Calculated properties

adsorbed CH$_2$C(O)CHC(CH)O on Ru(0001) with preadsorbed O at 3.9 atoms/nm² (in-plane cell area 1.02 nm²) was studied in rev-vdW-DF2, where its nearest-neighbour C_ads–Ru_surf distance equals 1.98 angstrom, its nearest-neighbour O_ads–Ru_surf distance equals 2.05 angstrom, its longest carbon-carbon bond length in the adsorbate equals 1.47 angstrom and its longest carbon-oxygen bond length in the adsorbate equals 1.32 angstrom.